r2SCAN gives RbNaTeBr6 in P312, no. 149 a lattice constant a of 7.386 Å and a lattice constant c of 7.415 Å. r2SCAN gives Zr2Pt2AlBi in I-42d, no. 122 a lattice constant a of 6.366 Å, a lattice constant c of 12.70 Å, a density of 10.43 g/cm³, a mean distance to the nearest neighbour of 2.682 Å and a shortest distance between two atoms of 2.645 Å. HSE06 gives the (11-20) surface of ZnAlSbTe in R3m, no. 160 (4.3 Å film) an electron affinity of 3.20 eV. MACE-MPA-0 (machine-learned potential) gives Ag-site Au in Pd2AgSe4 in I41/amd, no. 141 (1 in 4) a substitution energy of 0.07 eV. HSE06 predicts that ordered Mg0.5Cd0.5Se0.5Te0.5 in Cc, no. 9 has a formation energy of -0.95 eV/atom. SevenNet-l3i5 (machine-learned potential) gives Ca3MgLa2Pt4 in C222, no. 21 a highest zone-centre vibration of the computed cell of 255.5 cm⁻¹ and an energy of mixing from Mg2LaPt2 and Ca2LaPt2 in the I4/mmm structure of 14.80 meV/atom. TM predicts that V substituting for Zn (site 2 of 2) in Cd2ZnTe3 in P1 (1 in 4) (remark: doubtful: it includes the strain energy of another functional's geometry) has a substitution energy of 1.24 eV. PBEsol gives neutral C at an interstitial site in PtNi5Al6 in Cmmm, no. 65 (36-atom cell) a density of states within about 0.4 eV of the Fermi level of 0.370 states/eV per atom. HSE06 predicts that S-site Se in WC-type hafnium monosulfide in P-6m2, no. 187 (1 in 18) has a density of states within about 0.4 eV of the Fermi level of 0.064 states/eV per atom. HSE06 gives La2Ir4InAs3 in P-4m2, no. 115 a density of states within about 0.4 eV of the Fermi level of 0.351 states/eV per atom. r2SCAN+rVV10 gives Cd substituting for Mn in KMnF3 in Pnma (1 in 8) (remark: not the ground state; doubtful: it includes the strain energy of another functional's geometry) a substitution energy of 1.55 eV. OFR2 predicts that Mg7AgSi4 in Cm (far pair) has a density of states within about 0.4 eV of the Fermi level of 0.269 states/eV per atom. r2SCAN gives ordered HgS0.5Se0.25Te0.25 in Amm2, no. 38 a formation energy of -0.18 eV/atom. MACE-MPA-0 (machine-learned potential) predicts that the (100) surface of SrO2 (strontium peroxide) in Immm, no. 71 (10.5 Å film) has a surface energy of 0.76 J/m2. HSE03 gives the (111) surface of Cu3Si (tricopper silicide) in Pm-3m, no. 221 (4.2 Å film) (remark: doubtful: it includes the strain energy of another functional's geometry) a surface energy of 1.00 J/m2. PBEsol gives Zn-site Al in NiZnAs in F-43m, no. 216 (1 in 8) a density of states within about 0.4 eV of the Fermi level of 0.388 states/eV per atom.